First-principles data

| Compound | Space group | Case | Functional | Remark | E_f [eV] |
|---|---|---|---|---|---|
| Pb5SnS2Te4 | Pm | neutral S-on-Te antisite (site 1 of 4), 24-atom cell, from the pure elements | HSE06 | doubtful: it includes the strain energy of another functional's geometry | -0.1 |
| Mo3Cr | Pm-3n | neutral Cr vacancy, 32-atom cell, Mo-rich | r²SCAN | - | 3.4 |
| intermetallic Mg11YCu | C2/m | neutral Cu on the Mg site (Cu_Mg) (next to 1 Cu, 12 Mg and 1 Y), 52-atom cell, from the pure elements | r2SCAN+SOC | doubtful: it includes the strain energy of another functional's geometry | 0.6 |
| V3Ag2SbS6 | P-62m | neutral V vacancy, 36-atom cell, from the pure elements | r2SCAN+D3(BJ)-ATM | - | 5.1 |
| intermetallic YScPd2 | Fm-3m | neutral Sc vacancy (V_Sc), 32-atom cell, from the pure elements | OFR2 | doubtful: it includes the strain energy of another functional's geometry | 1.6 |
| calcium zinc germanide CaZn4Ge3 | P4/mmm | neutral O interstitial (O_i), 32-atom cell, from the pure elements | PBEsol | - | -0.6 |
| In2SiO5 | P-1 | neutral Si self-interstitial (Si_i), 32-atom cell, from the pure elements | HSE06 | - | 3.3 |
| Ge9Si5 | Cm | neutral Ge vacancy (V_Ge) (site 3 of 9), 42-atom cell, Si-rich | vdW-DF3-opt2 | doubtful: it includes the strain energy of another functional's geometry | 2.8 |
| Ge5Si3 | P-4m2 | neutral Si vacancy (next to 2 Ge and 2 Si), 32-atom cell, Ge-rich | r²SCAN | - | 3.2 |
| potassium thallium tantalum selenide KTl2TaSe4 | I-42m | neutral Tl on the K site (Tl_K), 32-atom cell, from the pure elements | r²SCAN | - | 1.7 |
| SnPt2S2Se4 | C2/m | neutral Pt-on-S antisite, 27-atom cell, from the pure elements | rVV10 | - | 1.3 |
| Sr4Zn3Ge | Pmm2 | neutral Zn vacancy (site 1 of 3), 32-atom cell, from the pure elements | PBEsol | - | 0.6 |
| intermetallic ZrNbMn4 | F-43m | neutral Mn on the Zr site (Mn_Zr), 24-atom cell, from the pure elements | PET-OMat-S (machine-learned potential) | - | 0.9 |
| Pt5Se8Te2 | P-3m1 | neutral Se vacancy (V_Se) (site 4 of 4), 45-atom cell, from the pure elements | rVV10 | - | 1.7 |
| Pb2SSe | P4/nmm | neutral Se vacancy (V_Se), 32-atom cell, from the pure elements | PBEsol | - | 2.1 |
| intermetallic MoCoNi2 | I4/mmm | neutral Co vacancy (V_Co), 36-atom cell, from the pure elements | r²SCAN | - | 1.0 |
| intermetallic PdAu14In | Amm2 | neutral Au vacancy (V_Au) (site 2 of 7), 32-atom cell, from the pure elements | HSE06 | doubtful: it includes the strain energy of another functional's geometry | 0.6 |
| Ge15Si | P1 | neutral Ge vacancy (V_Ge) (site 8 of 15), 32-atom cell, Ge-rich | optB88-vdW | doubtful: it includes the strain energy of another functional's geometry | 1.6 |
| Ga6Al2N5As3 | P1 | neutral Ga-on-Al antisite (next to 4 N), 32-atom cell, from the pure elements | PET-MAD-S 1.6 (machine-learned potential) | - | 1.4 |
| yttrium copper phosphide YCu4P2 | P42/mnm | neutral Y vacancy (V_Y), 28-atom cell, from the pure elements | N12 | doubtful: it includes the strain energy of another functional's geometry | 4.2 |
| TiSi3O8 | P3 | neutral O vacancy (V_O) (site 4 of 4), 36-atom cell, from the pure elements | r²SCAN | - | 5.7 |
| cesium rubidium silver phosphide Cs3RbAg2P2 | Pm | neutral P vacancy (V_P) (9-fold site), 32-atom cell, from the pure elements | r2SCAN+D4+SOC | doubtful | 3.1 |
| intermetallic Ba3Sr | Cmcm | neutral Sr vacancy (V_Sr), 32-atom cell, Sr-rich | PBEsol | - | 1.0 |
| titanium copper antimonide Ti10CuSb5 | C2 | neutral Ti vacancy (V_Ti) (6-fold site), 32-atom cell, from the pure elements | SevenNet-l3i5 (machine-learned potential) | - | 1.2 |